DFT results

Cd3MgSn2O8 in Pm, -2% biaxial strain in the (100) plane; SevenNet-l3i5 (machine-learned potential); elastic strain energy: 7.050 meV per atom; average of the two in-plane principal stresses (tension taken as positive): -4.519 GPa
Sn₂GeSi in Pm, -1% uniaxial strain along [001]; MACE-MPA-0 (machine-learned potential); elastic strain energy: 0.651 meV per atom; σ_uniaxial (tensile > 0): -0.742 GPa